Formula	Symmetry	Functional	Remark	Result
tetragonal RhRuCaGe2	I-4m2	r2SCAN	-	per-atom electron population of the occupied Ge(4p) states 2.9; Ge 4p-band center vs. E_F (occupied states) -3.47 eV
orthorhombic V2PaGaO8	Cmmm	r2SCAN	-	NN V–O separation 1.85 Å; NN Ga–O separation 1.98 Å; NN Pa–O separation 2.08 Å
monoclinic V3Zr2Si4	P21/c	r2SCAN	-	bulk modulus B_0 176 GPa
orthorhombic Mn5Ba5O14	Ama2	r2SCAN+U shifted to the HSE06 gap	-	refractive index n (λ → ∞) 2.25; electronic dielectric constant 5.04; index of refraction n for 589 nm light 2.38; Δn(λ → ∞) 0.123; birefringence at 589 nm 0.159; reciprocal dispersive power 10
rhombohedral CsTlS2O8	R-3	r2SCAN	-	average electron effective mass 1.90 m_e
La2Cu2O5	C2/m	r2SCAN+U	-	mean Bader effective charge Q_B of La 2.14 e; mean Bader effective charge Q_B of Cu 1.04 e; mean Bader effective charge Q_B of O -1.27 e
trigonal Mn8Ta3Si	P3m1	r2SCAN	-	mean Bader effective charge Q_B of Ta 0.77 e; mean Bader effective charge Q_B of Mn -0.22 e; mean Bader effective charge Q_B of Si -0.52 e
NiU3O10	P-1	r2SCAN+U	-	per-atom electron population of the occupied O(2p) states 4.5; centre of gravity of the occupied O 2p states with respect to the top of the valence band -2.62 eV
triclinic C32H18F4	P-1	r2SCAN+rVV10	-	electron effective mass along a direction 12° from [100] 4.2 m_e; electron effective mass at 18° from the normal to the ac plane 7.7 m_e
monoclinic NbTiNaSe4	Cm	r2SCAN	-	EFG V_zz (Na) -0.69 ×10²¹ V/m²; EFG asymmetry parameter η at the Na site 0.63; magnitude of the Na quadrupole coupling constant 1.73 MHz; maximum sodium nuclear quadrupole resonance (NQR) frequency 0.922 MHz; EFG V_zz (Ti) -2.32 ×10²¹ V/m²; EFG asymmetry parameter η at the Ti site 0.13
orthorhombic Pb2Cs3I3Br4	Immm	r2SCAN+rVV10	-	electron effective mass along [010] 0.085 m_e; electron effective mass along [100] 0.94 m_e
orthorhombic Al4Cu2Ir	Cmmm	r2SCAN	metallic, and in good metals electrons carry most of the heat	κ_e (Wiedemann–Franz, 300 K) 76 W/m-K; bulk-to-shear modulus ratio 1.58; longitudinal speed of sound 6.25 km/s; transverse speed of sound 3.66 km/s; Debye sound velocity v_D 4.05 km/s; Θ_D 497 K; lower limit of lattice thermal conductivity 1.3 W/m-K
cubic SnMgBa2	Fm-3m	r2SCAN	-	mean Bader effective charge Q_B of Ba 1.08 e; mean Bader effective charge Q_B of Mg -0.32 e; mean Bader effective charge Q_B of Sn -1.85 e
K3TlMn2Br9	P-3m1	r2SCAN+U+rVV10	-	atomic volume 32 Å3/atom
C9H14Cl2OTi	P21	HSE06	-	calculated bandgap 3.9 eV
hexagonal InV4C2S	P-6m2	r2SCAN	-	magnetisation μ_0M 0.031 T; electron spin polarisation at ε_F 1 %